Calculated properties

With PET-OMat-S (machine-learned potential), we obtain for Ag3Mn3VSe8 (space group R-3m) an elastic tensor component C44 of 4.90 GPa, a VRH Poisson's ratio of 0.406, a longitudinal sound speed in the polycrystalline material of 3.337 km/s, a transverse acoustic velocity v_T in polycrystalline form of 1.326 km/s and an elastic-constant Debye temperature T_D of 161.8 K.
Calculations on NbTi2Hf2N5 (space group R-3m) with PET-MAD-S 1.6 (machine-learned potential) yield an elastic tensor component C44 of 179.9 GPa, a VRH Poisson's ratio of 0.262, a longitudinal sound speed in the polycrystalline material of 6.514 km/s, a transverse acoustic velocity v_T in polycrystalline form of 3.700 km/s and an elastic-constant Debye temperature T_D of 556.2 K.
Calculations on CrTa2 (space group I4/mmm) with HSE06 yield an elastic tensor component C44 of -10.69 GPa.
Calculations on LaMg6Ca (space group P-6m2) with MACE-MPA-0 (machine-learned potential) yield an elastic tensor component C44 of 14.63 GPa and a VRH Poisson's ratio of 0.406.
With PET-MAD-S 1.6 (machine-learned potential), we obtain for Ag2CuAu3 (space group P3m1) an elastic tensor component C44 of 23.53 GPa, a VRH Poisson's ratio of 0.387, a longitudinal sound speed in the polycrystalline material of 3.298 km/s, a transverse acoustic velocity v_T in polycrystalline form of 1.419 km/s and an elastic-constant Debye temperature T_D of 186.6 K.
Calculations on Ru3Ti5 (space group Im-3m) with HSE06 yield an elastic tensor component C44 of 85.90 GPa, a maximum spin magnetic moment on a single atom of 1.431 μ_B, a VRH Poisson's ratio of 0.284, a longitudinal sound speed in the polycrystalline material of 6.696 km/s, a transverse acoustic velocity v_T in polycrystalline form of 3.675 km/s and an elastic-constant Debye temperature T_D of 496.2 K.
With PET-OMat-S (machine-learned potential), we obtain for Ti3HfP2 (space group I4mm) an elastic tensor component C44 of 87.57 GPa, a VRH Poisson's ratio of 0.254, a longitudinal sound speed in the polycrystalline material of 6.227 km/s, a transverse acoustic velocity v_T in polycrystalline form of 3.575 km/s and an elastic-constant Debye temperature T_D of 474.3 K.
Calculations on In3AuSb2Te2 (space group P-4m2) with r2SCAN yield an elastic tensor component C44 of 24.58 GPa, a VRH Poisson's ratio of 0.320, a longitudinal sound speed in the polycrystalline material of 3.335 km/s, a transverse acoustic velocity v_T in polycrystalline form of 1.716 km/s and an elastic-constant Debye temperature T_D of 176.0 K.
Calculations on PdFe3Mn (space group I4mm) with PET-OMat-S (machine-learned potential) yield an elastic tensor component C44 of 83.93 GPa, a VRH Poisson's ratio of 0.318, a longitudinal sound speed in the polycrystalline material of 4.651 km/s, a transverse acoustic velocity v_T in polycrystalline form of 2.402 km/s and an elastic-constant Debye temperature T_D of 341.1 K.
Calculations on SnIn2C (space group P63/mmc) with PET-OMAD-S (machine-learned potential) yield an elastic tensor component C44 of 17.22 GPa, a VRH Poisson's ratio of 0.315, a longitudinal sound speed in the polycrystalline material of 3.767 km/s, a transverse acoustic velocity v_T in polycrystalline form of 1.957 km/s and an elastic-constant Debye temperature T_D of 241.2 K.
With PET-OMat-S (machine-learned potential), we obtain for Zn3HgSe3Te (space group P3m1) an elastic tensor component C44 of 17.72 GPa, a VRH Poisson's ratio of 0.319, a longitudinal sound speed in the polycrystalline material of 3.485 km/s, a transverse acoustic velocity v_T in polycrystalline form of 1.795 km/s and an elastic-constant Debye temperature T_D of 200.3 K.
With MACE-MPA-0 (machine-learned potential), we obtain for AgNbHf (space group I4mm) an elastic tensor component C44 of 53.84 GPa, a VRH Poisson's ratio of 0.404, a longitudinal sound speed in the polycrystalline material of 3.776 km/s, a transverse acoustic velocity v_T in polycrystalline form of 1.514 km/s and an elastic-constant Debye temperature T_D of 190.1 K.
With MACE-MPA-0+D3(BJ) (machine-learned potential), we obtain for HgCd4Se2Te3 (space group R3m) an elastic tensor component C44 of 9.77 GPa, a VRH Poisson's ratio of 0.371, a longitudinal sound speed in the polycrystalline material of 3.048 km/s, a transverse acoustic velocity v_T in polycrystalline form of 1.379 km/s and an elastic-constant Debye temperature T_D of 144.8 K.
With MACE-MPA-0 (machine-learned potential), we obtain for CoRu3MoTi3 (space group P4mm) an elastic tensor component C44 of 79.51 GPa, a VRH Poisson's ratio of 0.342, a longitudinal sound speed in the polycrystalline material of 6.240 km/s, a transverse acoustic velocity v_T in polycrystalline form of 3.061 km/s and an elastic-constant Debye temperature T_D of 421.8 K.
With MACE-MPA-0 (machine-learned potential), we obtain for Pt6VNb (space group P4/mmm) an elastic tensor component C44 of 134.7 GPa, a VRH Poisson's ratio of 0.310, a longitudinal sound speed in the polycrystalline material of 4.778 km/s, a transverse acoustic velocity v_T in polycrystalline form of 2.506 km/s and an elastic-constant Debye temperature T_D of 334.1 K.
Calculations on SnZnZr4C2 (space group P-6m2) with PET-OMat-S (machine-learned potential) yield an elastic tensor component C44 of 51.66 GPa, a VRH Poisson's ratio of 0.263, a longitudinal sound speed in the polycrystalline material of 5.345 km/s, a transverse acoustic velocity v_T in polycrystalline form of 3.033 km/s and an elastic-constant Debye temperature T_D of 385.4 K.
With PET-OMat-S (machine-learned potential), we obtain for Sc4PtCo2Ga (space group R-3m) an elastic tensor component C44 of 40.37 GPa, a VRH Poisson's ratio of 0.314, a longitudinal sound speed in the polycrystalline material of 4.901 km/s, a transverse acoustic velocity v_T in polycrystalline form of 2.554 km/s and an elastic-constant Debye temperature T_D of 331.0 K.
Calculations on TaSiC2 (space group P-4m2) with PET-MAD-S 1.6 (machine-learned potential) yield an elastic tensor component C44 of 81.47 GPa, a VRH Poisson's ratio of 0.319, a longitudinal sound speed in the polycrystalline material of 6.379 km/s, a transverse acoustic velocity v_T in polycrystalline form of 3.292 km/s and an elastic-constant Debye temperature T_D of 476.5 K.
With MACE-MPA-0 (machine-learned potential), we obtain for NiFe2W (space group P4/mmm) an elastic tensor component C44 of 159.3 GPa, a VRH Poisson's ratio of 0.298, a longitudinal sound speed in the polycrystalline material of 5.893 km/s, a transverse acoustic velocity v_T in polycrystalline form of 3.162 km/s and an elastic-constant Debye temperature T_D of 461.7 K.
With SevenNet-l3i5 (machine-learned potential), we obtain for In3Au3Ni3Ag (space group P3m1) an elastic tensor component C44 of 18.92 GPa, a VRH Poisson's ratio of 0.416, a longitudinal sound speed in the polycrystalline material of 3.313 km/s, a transverse acoustic velocity v_T in polycrystalline form of 1.259 km/s and an elastic-constant Debye temperature T_D of 161.2 K.
With SevenNet-0 (machine-learned potential), we obtain for ScOF (space group R-3m) an elastic tensor component C44 of 95.33 GPa, a VRH Poisson's ratio of 0.304, a longitudinal sound speed in the polycrystalline material of 7.242 km/s, a transverse acoustic velocity v_T in polycrystalline form of 3.845 km/s and an elastic-constant Debye temperature T_D of 572.0 K.
With PET-OMat-S (machine-learned potential), we obtain for Fe2VCSn (space group P4/mmm) (remark: not the ground state) an elastic tensor component C44 of 54.14 GPa, a VRH Poisson's ratio of 0.264, a longitudinal sound speed in the polycrystalline material of 5.225 km/s, a transverse acoustic velocity v_T in polycrystalline form of 2.961 km/s and an elastic-constant Debye temperature T_D of 424.1 K.
Calculations on In2Ta5C3 (space group R-3m) with PET-OMAD-S (machine-learned potential) yield an elastic tensor component C44 of 111.0 GPa, a VRH Poisson's ratio of 0.280, a longitudinal sound speed in the polycrystalline material of 4.804 km/s, a transverse acoustic velocity v_T in polycrystalline form of 2.655 km/s and an elastic-constant Debye temperature T_D of 362.0 K.
With PET-OMat-S (machine-learned potential), we obtain for VCo4Ga3 (space group I4/mmm) an elastic tensor component C44 of 102.4 GPa, a VRH Poisson's ratio of 0.331, a longitudinal sound speed in the polycrystalline material of 5.494 km/s, a transverse acoustic velocity v_T in polycrystalline form of 2.764 km/s and an elastic-constant Debye temperature T_D of 403.3 K.
With SevenNet-l3i5 (machine-learned potential), we obtain for La3SeO3 (space group R-3) an elastic tensor component C44 of 36.63 GPa, a VRH Poisson's ratio of 0.299, a longitudinal sound speed in the polycrystalline material of 4.665 km/s, a transverse acoustic velocity v_T in polycrystalline form of 2.499 km/s and an elastic-constant Debye temperature T_D of 293.7 K.
Calculations on ZnHg3S2Te2 (space group P3m1) with Stillinger-Weber (force field) yield an elastic tensor component C44 of 18.50 GPa, a VRH Poisson's ratio of 0.349, a longitudinal sound speed in the polycrystalline material of 3.297 km/s, a transverse acoustic velocity v_T in polycrystalline form of 1.587 km/s and an elastic-constant Debye temperature T_D of 175.4 K.
With SevenNet-l3i5 (machine-learned potential), we obtain for Al2Ta5C3 (space group R-3m) an elastic tensor component C44 of 83.51 GPa, a VRH Poisson's ratio of 0.324, a longitudinal sound speed in the polycrystalline material of 4.992 km/s, a transverse acoustic velocity v_T in polycrystalline form of 2.546 km/s and an elastic-constant Debye temperature T_D of 353.5 K.
With PET-OMat-S (machine-learned potential), we obtain for Al5In3As3Sb5 (space group R3m) an elastic tensor component C44 of 22.94 GPa, a VRH Poisson's ratio of 0.277, a calculated Vickers hardness (empirical relation) of 3.772 GPa, a longitudinal sound speed in the polycrystalline material of 4.212 km/s, a transverse acoustic velocity v_T in polycrystalline form of 2.341 km/s and an elastic-constant Debye temperature T_D of 250.1 K.
With MACE-MPA-0 (machine-learned potential), we obtain for Cr5Ta3 (space group P4/mmm) an elastic tensor component C44 of 61.89 GPa, a VRH Poisson's ratio of 0.341, a longitudinal sound speed in the polycrystalline material of 5.428 km/s, a transverse acoustic velocity v_T in polycrystalline form of 2.665 km/s and an elastic-constant Debye temperature T_D of 367.7 K.
With MACE-MPA-0 (machine-learned potential), we obtain for MnPt4Mo5 (space group P4/mmm) an elastic tensor component C44 of 131.8 GPa, a VRH Poisson's ratio of 0.314, a longitudinal sound speed in the polycrystalline material of 5.279 km/s, a transverse acoustic velocity v_T in polycrystalline form of 2.751 km/s and an elastic-constant Debye temperature T_D of 372.6 K.
Calculations on Al4Nb2Dy (space group I4/mmm) with MACE-MPA-0 (machine-learned potential) yield an elastic tensor component C44 of 56.54 GPa, a VRH Poisson's ratio of 0.257, a longitudinal sound speed in the polycrystalline material of 5.764 km/s, a transverse acoustic velocity v_T in polycrystalline form of 3.296 km/s and an elastic-constant Debye temperature T_D of 411.3 K.
With MACE-MPA-0 (machine-learned potential), we obtain for AgNi4Ir (space group P3m1) an elastic tensor component C44 of 53.46 GPa, a VRH Poisson's ratio of 0.333, a longitudinal sound speed in the polycrystalline material of 5.051 km/s, a transverse acoustic velocity v_T in polycrystalline form of 2.530 km/s and an elastic-constant Debye temperature T_D of 360.8 K.